1. amorphous indium gallium oxide with an atomic In:Ga ratio of 1:5, Ga atom (bonded to 5 O; 3.65 Å from the defect) at an O vacancy with two H 3.9 and 4.1 Å away (charge 0; as two H on metals; the missing O was bonded to 3 Ga; the metals nearest to the vacant site are Ga at 2.1 Å, Ga at 2.1 Å, Ga at 2.8 Å, Ga at 2.9 Å and Ga at 2.9 Å): HSE06 on r2SCAN geometries (remark: such values missed their lab check; a learned potential made the glass; includes a lasting rearrangement of the glass; the sign means little, as η is near 1) gallium-71 quadrupolar coupling C_Q -11.4 MHz
2. amorphous In-Ga-Zn oxide (In:Ga:Zn = 5:1:6), Ga atom (bonded to 4 O; 2.57 Å from the defect) at an O vacancy (charge +2; the missing O was bonded to 3 In and 1 Ga; nearest metals In at 2.4 Å, In at 2.5 Å, Ga at 2.6 Å, In at 2.8 Å and Zn at 3.4 Å): LAK on r2SCAN geometries (remark: such values missed their lab check; a learned potential made the glass; the sign means little, as η is near 1) gallium-71 quadrupolar coupling C_Q -24.3 MHz
3. amorphous mixed oxide of indium, gallium and zinc in the atomic proportions 3:2:1, Ga atom (bonded to 4 O at 1.79 to 1.91 Å), defect-free quenched configuration #7: DFT (r2SCAN) (remark: such values missed their lab check; a learned potential made the glass; the sign means little, as η is near 1) gallium-71 quadrupolar coupling C_Q 22.7 MHz, asymmetry ηQ of the quadrupole coupling tensor 1
4. amorphous Ga-Zn oxide (Ga:Zn = 2:1), Ga atom (bonded to 4 O at 1.83 to 1.93 Å), defect-free, quenched sample 7: DFT (r2SCAN) (remark: such values missed their lab check; a learned potential made the glass; the sign means little, as η is near 1) gallium-71 quadrupolar coupling C_Q 18.8 MHz, asymmetry ηQ of the quadrupole coupling tensor 0.93
5. glassy Ga2O3, Ga atom (neighbours O at 1.82, 1.85 and 1.87 Å; H at 1.54 Å; nearest metal Ga at 3.08 Å; 1.54 Å from the defect) at an O vacancy holding one H (charge +1; as H on metal; the missing O was bonded to 3 Ga; nearest metals Ga at 1.8 Å, Ga at 2.1 Å, Ga at 2.4 Å, Ga at 3.2 Å and Ga at 3.5 Å): DFT (r2SCAN) (remark: such values missed their lab check; a learned potential made the glass) gallium-71 quadrupolar coupling C_Q -22.8 MHz, asymmetry ηQ of the quadrupole coupling tensor 0.25
6. glassy InGaZnO4, Ga atom (bonded to 4 O; 2.47 Å from the defect) at an O vacancy holding two H (charge 0; as one H on metal and a hydroxyl; the missing O was bonded to 3 In; nearest metals In at 2.0 Å, In at 2.2 Å, In at 2.3 Å, Zn at 3.0 Å and In at 3.2 Å): LAK on r2SCAN geometries (remark: such values missed their lab check; a learned potential made the glass; includes a lasting rearrangement of the glass) gallium-71 quadrupolar coupling C_Q 19.0 MHz
7. amorphous gallium zinc oxide with an atomic Ga:Zn ratio of 1:2, Ga atom (bonded to 4 O; 3.98 Å from the defect) at an O vacancy (charge 0; the missing O was bonded to 4 Zn; nearest metals Zn at 1.4 Å, Zn at 1.4 Å, Zn at 1.7 Å, Zn at 3.1 Å and Zn at 3.4 Å): LAK on r2SCAN geometries (remark: such values missed their lab check; a learned potential made the glass) gallium-71 quadrupolar coupling C_Q -11.8 MHz
8. amorphous indium gallium oxide with an atomic In:Ga ratio of 2:1, Ga atom (bonded to 4 O; to 5 O without the defect; 3.38 Å from the defect) at an O vacancy (charge 0; the missing O was bonded to 1 In and 2 Ga; nearest metals In at 1.5 Å, Ga at 1.9 Å, In at 3.2 Å, Ga at 3.2 Å and Ga at 3.4 Å): LAK on r2SCAN geometries (remark: such values missed their lab check; a learned potential made the glass; includes a lasting rearrangement of the glass; the sign means little, as η is near 1) gallium-71 quadrupolar coupling C_Q -19.1 MHz
9. amorphous indium gallium oxide with an atomic In:Ga ratio of 1:1, Ga atom (bonded to 5 O; 3.34 Å from the defect) at an O vacancy with one H 2.1 Å away (charge -1; as H on metal; the missing O was bonded to 1 In and 2 Ga; the metals nearest to the vacant site are Ga at 1.4 Å, In at 1.7 Å, Ga at 2.5 Å, Ga at 3.4 Å and Ga at 3.4 Å): LAK on r2SCAN geometries (remark: such values missed their lab check; a learned potential made the glass; the structure isn't a minimum in HSE06; metals trap two of the electrons, and in HSE06 such forms are almost never as stable as charge +1) gallium-71 quadrupolar coupling C_Q -7.6 MHz
10. amorphous mixed oxide of indium, gallium and zinc in the atomic proportions 2:3:1, Ga atom (bonded to 5 O; 3.18 Å from the defect) at an O vacancy with one H 6.0 Å away (charge -1; as H on metal; the missing O was bonded to 1 In and 2 Ga; the metals nearest to the vacant site are In at 2.0 Å, Zn at 2.3 Å, Ga at 2.5 Å, Ga at 3.0 Å and In at 3.1 Å): HSE06 on r2SCAN geometries (remark: such values missed their lab check; a learned potential made the glass; it may ionize in a larger cell; metals trap two of the electrons, and in HSE06 such forms are almost never as stable as charge +1; the sign means little, as η is near 1) gallium-71 quadrupolar coupling C_Q 17.6 MHz
11. amorphous Ga-Zn oxide (Ga:Zn = 1:1), Ga atom (bonded to 4 O at 1.82 to 1.90 Å) (the lower in coupling of 2 such), defect-free, quenched sample 6: HSE06 on r2SCAN geometries (remark: such values missed their lab check; a learned potential made the glass) gallium-71 quadrupolar coupling C_Q -14.5 MHz
12. amorphous In-Ga-Zn oxide (In:Ga:Zn = 1:4:1), Ga atom (bonded to 4 O; 3.28 Å from the defect) at an O vacancy holding one H (charge +1; as H on metal; the missing O was bonded to 1 In, 1 Ga and 1 Zn; nearest metals Ga at 1.9 Å, In at 2.2 Å, Zn at 2.2 Å, Ga at 3.4 Å and Ga at 3.6 Å): LAK on r2SCAN geometries (remark: such values missed their lab check; a learned potential made the glass) gallium-71 quadrupolar coupling C_Q 17.4 MHz
13. amorphous gallium zinc oxide with an atomic Ga:Zn ratio of 1:5, Ga atom (bonded to 4 O at 1.81 to 1.90 Å), defect-free quenched configuration #7: DFT (r2SCAN) (remark: such values missed their lab check; a learned potential made the glass) gallium-71 quadrupolar coupling C_Q -9.8 MHz, asymmetry ηQ of the quadrupole coupling tensor 0.30
14. amorphous In-Ga-Zn oxide (In:Ga:Zn = 3:1:1), Ga atom (bonded to 5 O; to 6 O without the defect; 2.26 Å from the defect) at an O vacancy (charge 0; the missing O was bonded to 1 In and 2 Ga; nearest metals In at 1.4 Å, Ga at 1.8 Å, Ga at 2.3 Å, In at 3.5 Å and In at 3.5 Å): HSE06 on r2SCAN geometries (remark: such values missed their lab check; a learned potential made the glass; it may ionize in a larger cell) gallium-71 quadrupolar coupling C_Q 19.7 MHz
15. amorphous In-Ga-Zn oxide (In:Ga:Zn = 1:3:6), Ga atom (bonded to 4 O; 2.17 Å from the defect) at an O vacancy (charge +2; the missing O was bonded to 1 Ga and 3 Zn; nearest metals Zn at 2.0 Å, Zn at 2.0 Å, Ga at 2.2 Å, Zn at 2.8 Å and Ga at 3.0 Å): LAK on r2SCAN geometries (remark: such values missed their lab check; a learned potential made the glass; includes a lasting rearrangement of the glass) gallium-71 quadrupolar coupling C_Q -28.6 MHz
16. amorphous In-Ga-Zn oxide (In:Ga:Zn = 4:2:3), Ga atom (bonded to 4 O; 3.97 Å from the defect) at an O vacancy (charge +2; the missing O was bonded to 4 In; nearest metals In at 2.3 Å, In at 2.5 Å, In at 2.6 Å, Zn at 3.2 Å and In at 3.4 Å): HSE06 on r2SCAN geometries (remark: such values missed their lab check; a learned potential made the glass) gallium-71 quadrupolar coupling C_Q -16.9 MHz
17. amorphous indium gallium oxide with an atomic In:Ga ratio of 1:2, Ga atom (bonded to 4 O; 3.52 Å from the defect) at an O vacancy holding two H (charge 0; as two H on metals; the missing O was bonded to 2 In and 1 Ga; nearest metals Ga at 1.9 Å, Ga at 2.7 Å, In at 2.9 Å, Ga at 3.2 Å and In at 3.3 Å): HSE06 on r2SCAN geometries (remark: such values missed their lab check; a learned potential made the glass) gallium-71 quadrupolar coupling C_Q 16.1 MHz
18. amorphous mixed oxide of indium, gallium and zinc in the atomic proportions 1:2:1, Ga atom (bonded to 4 O; 3.65 Å from the defect) at an O vacancy (charge 0; the missing O was bonded to 1 In, 1 Ga and 1 Zn; nearest metals Ga at 1.6 Å, Zn at 1.8 Å, In at 2.5 Å, Zn at 3.2 Å and Ga at 3.3 Å): DFT (r2SCAN) (remark: such values missed their lab check; a learned potential made the glass) gallium-71 quadrupolar coupling C_Q -22.4 MHz, asymmetry ηQ of the quadrupole coupling tensor 0.68
19. amorphous mixed oxide of indium, gallium and zinc in the atomic proportions 2:1:2, Ga atom (bonded to 5 O; to 4 O without the defect; 2.55 Å from the defect) at interstitial H (charge -1; as a hydroxyl; nearest metals Ga at 2.3 Å, Ga at 2.5 Å, Ga at 2.6 Å, Zn at 2.6 Å and In at 2.6 Å): DFT (r2SCAN) (remark: such values missed their lab check; a learned potential made the glass; metals trap two of the electrons, and in HSE06 such forms are almost never as stable as charge +1; includes a lasting rearrangement of the glass) gallium-71 quadrupolar coupling C_Q 18.3 MHz, asymmetry ηQ of the quadrupole coupling tensor 0.76
20. amorphous mixed oxide of indium, gallium and zinc in the atomic proportions 1:1:4, Ga atom (bonded to 4 O; 3.28 Å from the defect) at an O vacancy holding two H (charge +2; as one H on metal and a hydroxyl; the missing O was bonded to 1 In, 1 Ga and 2 Zn; nearest metals Ga at 1.9 Å, Zn at 2.0 Å, In at 2.6 Å, Ga at 3.3 Å and Zn at 3.5 Å): LAK on r2SCAN geometries (remark: such values missed their lab check; a learned potential made the glass; the structure isn't a minimum in HSE06) gallium-71 quadrupolar coupling C_Q -10.0 MHz
21. amorphous In-Ga-Zn oxide (In:Ga:Zn = 10:1:1), Ga atom (bonded to 4 O; to 5 O without the defect; 2.19 Å from the defect) at an O vacancy with one H 3.3 Å away (charge -1; as H on metal; the missing O was bonded to 2 Ga and 1 Zn; the metals nearest to the vacant site are Ga at 1.6 Å, In at 2.0 Å, Ga at 2.2 Å, Zn at 3.3 Å and In at 3.7 Å): DFT (r2SCAN) (remark: such values missed their lab check; a learned potential made the glass; it may ionize in a larger cell; metals trap two of the electrons, and in HSE06 such forms are almost never as stable as charge +1; includes a lasting rearrangement of the glass) gallium-71 quadrupolar coupling C_Q -26.6 MHz, asymmetry ηQ of the quadrupole coupling tensor 0.10
22. amorphous In-Ga-Zn oxide (In:Ga:Zn = 2:1:3), Ga atom (bonded to 4 O; 3.99 Å from the defect) at an O vacancy holding two H (charge +2; as one H on metal and a hydroxyl; the missing O was bonded to 2 In and 2 Zn; nearest metals In at 2.1 Å, In at 2.2 Å, Zn at 2.6 Å, Zn at 3.1 Å and Zn at 3.2 Å): HSE06 on r2SCAN geometries (remark: such values missed their lab check; a learned potential made the glass) gallium-71 quadrupolar coupling C_Q -16.4 MHz
23. amorphous gallium zinc oxide with an atomic Ga:Zn ratio of 5:1, Ga atom (bonded to 4 O; 3.69 Å from the defect) at interstitial H (charge +1; as a hydroxyl; nearest metals Ga at 2.3 Å, Ga at 2.3 Å, Ga at 2.5 Å, Ga at 3.3 Å and Ga at 3.3 Å): LAK on r2SCAN geometries (remark: such values missed their lab check; a learned potential made the glass) gallium-71 quadrupolar coupling C_Q 15.2 MHz
24. amorphous indium gallium oxide with an atomic In:Ga ratio of 3:1, Ga atom (bonded to 5 O; to 4 O without the defect; 3.67 Å from the defect) at an O vacancy (charge +2; the missing O was bonded to 2 In and 2 Ga; nearest metals Ga at 2.3 Å, In at 2.3 Å, Ga at 2.4 Å, In at 2.6 Å and Ga at 3.4 Å): HSE06 on r2SCAN geometries (remark: such values missed their lab check; a learned potential made the glass; includes a lasting rearrangement of the glass) gallium-71 quadrupolar coupling C_Q 12.6 MHz